First-principles data

crystal & symmetry & case & theory & remark & result \\
\hline
Ba$_8$P$_4$SO & C2/m & - & DFT-PBEsol & - & highest zone-centre vibration of the computed cell 347.5 cm⁻¹ \\
AgNCS & P2$_1$/m & - & r2SCAN+D3(BJ) & - & highest zone-centre vibration of the computed cell 2138 cm⁻¹ \\
FeCo$_2$PtB$_2$ & Fmm2 & - & PET-OMat-S (machine-learned potential) & - & highest zone-centre vibration of the computed cell 534.8 cm⁻¹ \\
Cs$_2$KInCl$_6$ & R$\bar{3}$ & - & BLYP & - & highest zone-centre vibration of the computed cell 245.0 cm⁻¹ \\
CaSi2 & P4332 & - & MACE-MPA-0 (machine-learned potential) & - & highest zone-centre vibration of the computed cell 382.1 cm⁻¹ \\
Cs$_2$Rb$_2$Br$_3$I & Cmmm & - & DFT-r2SCAN & - & highest zone-centre vibration of the computed cell 92.89 cm⁻¹; energy of mixing from Rb4Br3I and Cs4Br3I in the Cmmm structure 7.357 meV/atom \\
cubic GeSe & - & - & DFT (LDA) & - & highest zone-centre vibration of the computed cell 113.9 cm⁻¹ \\
ZrV5 & P2/m & - & PET-OMat-S (machine-learned potential) & - & highest zone-centre vibration of the computed cell 270.2 cm⁻¹ \\
Sr2TiSnO6 & I4/m & - & DFT-HSE06 & - & highest zone-centre vibration of the computed cell 822.3 cm⁻¹ \\
InGaV$_2$O$_8$ & C2/m & - & r2SCAN+D3(BJ)-ATM & - & highest zone-centre vibration of the computed cell 955.2 cm⁻¹; energy of mixing from InVO4 and GaVO4 in the Cmcm structure -1.015 meV/atom \\
AgNiAu$_3$Sn & R3m & - & PET-OMat-S (machine-learned potential) & - & highest zone-centre vibration of the computed cell 244.7 cm⁻¹ \\
BiSbSe$_3$ & P2/m & - & optB88-vdW & - & highest zone-centre vibration of the computed cell 186.4 cm⁻¹; energy of mixing from Bi2Se3 and Sb2Se3 in the R-3m structure 1.450 meV/atom \\
ordered Al₀.₂₅In₀.₂₅Ga₀.₅OF & Amm2 & - & DFT-r2SCAN & - & highest zone-centre vibration of the computed cell 761.5 cm⁻¹; energy of mixing from AlGa3O4F4 and AlIn3O4F4 in the P3m1 structure 30.37 meV/atom \\
RuWO$_4$ & I4$_1$md & - & DFT-r2SCAN & - & highest zone-centre vibration of the computed cell 875.4 cm⁻¹ \\
Pt$_2$AlGaGe$_2$ & P$\bar{4}$m2 & - & PET-MAD-S 1.6 (machine-learned potential) & - & highest zone-centre vibration of the computed cell 282.8 cm⁻¹; energy of mixing from PtAlGe and PtGaGe in the F-43m structure 0.257 meV/atom \\
K3RbSn2As4 & Cm & - & MACE-MPA-0 (machine-learned potential) & - & highest zone-centre vibration of the computed cell 210.7 cm⁻¹ \\
Rb$_3$ClIBr & Imm2 & - & r2SCAN+D3(BJ)-ATM & - & highest zone-centre vibration of the computed cell 126.2 cm⁻¹; energy of mixing from Rb3ClBr2 and Rb3ClI2 in the Immm structure 5.703 meV/atom \\
Sb$_2$Se$_3$ & C2/m & - & rVV10 & - & highest zone-centre vibration of the computed cell 193.0 cm⁻¹ \\
Sn$_3$PbSe$_2$Te$_2$ & Fmm2 & - & PET-OMat-S (machine-learned potential) & - & highest zone-centre vibration of the computed cell 114.2 cm⁻¹; energy of mixing from Pb2SeTe and Sn2SeTe in the Pmm2 structure 4.553 meV/atom \\
AlB2-type MnB2 & P6/mmm & +1.12% shear strain between [0001] and [11-20] & SevenNet-l3i5 (machine-learned potential) & - & highest zone-centre vibration of the computed cell 898.7 cm⁻¹; energy relative to the unstrained cell 0.133 meV/atom; shear stress 0.511 GPa \\
Hf$_3$Pd$_3$CuAu$_2$In$_3$ & Imm2 & - & PET-OMAD-S (machine-learned potential) & - & highest zone-centre vibration of the computed cell 166.4 cm⁻¹; energy of mixing from HfPdCuIn and HfPdAuIn in the F-43m structure 4.347 meV/atom \\
Ba2Pd2TeSe & C2/m & - & DFT-PBEsol & - & highest zone-centre vibration of the computed cell 170.1 cm⁻¹; energy of mixing from BaPdTe and BaPdSe in the P63/mmc structure 9.073 meV/atom \\
AlB2-type WB2 & P6/mmm & - & PET-MAD-S 1.6 (machine-learned potential) & - & highest zone-centre vibration of the computed cell 884.9 cm⁻¹ \\
LuAlNb$_2$O$_8$ & Cm & - & DFT-r2SCAN & - & highest zone-centre vibration of the computed cell 911.4 cm⁻¹; energy of mixing from AlNbO4 and LuNbO4 in the C2/m structure 69.90 meV/atom \\
RbTl$_3$In$_4$Se$_4$ & Cm & - & DFT-PBEsol & - & highest zone-centre vibration of the computed cell 176.2 cm⁻¹ \\
Y$_2$Ag$_3$ & I4/mmm & - & PET-MAD-S 1.6 (machine-learned potential) & - & highest zone-centre vibration of the computed cell 159.9 cm⁻¹ \\
Sb$_2$AsSe & C2/m & - & MACE-MPA-0 (machine-learned potential) & doubtful: it relaxed to a cell whose proportions differ from the given one's by over 8% & highest zone-centre vibration of the computed cell 134.7 cm⁻¹ \\
BaBi$_2$B$_2$O$_7$ & R32 & - & DFT-r2SCAN & - & highest zone-centre vibration of the computed cell 913.8 cm⁻¹ \\
TiAgIn & F$\bar{4}$3m & - & SG4 & - & highest zone-centre vibration of the computed cell 225.0 cm⁻¹ \\
Ra$_3$SrCa$_2$Se$_3$Te$_3$ & Cm & - & DFT-PBEsol & - & highest zone-centre vibration of the computed cell 174.4 cm⁻¹; energy of mixing from RaSrSeTe and RaCaSeTe in the R3m structure 3.551 meV/atom; hole mass (harmonic mean over directions) 0.410 m_e \\
Al$_3$GaSb$_4$ & P$\bar{4}$3m & - & DFT-PBEsol & - & highest zone-centre vibration of the computed cell 327.4 cm⁻¹; energy of mixing from GaSb and AlSb in the F-43m structure 2.975 meV/atom \\
Ti$_4$Cd & Fmmm & - & PET-MAD-S 1.6 (machine-learned potential) & - & highest zone-centre vibration of the computed cell 248.2 cm⁻¹ \\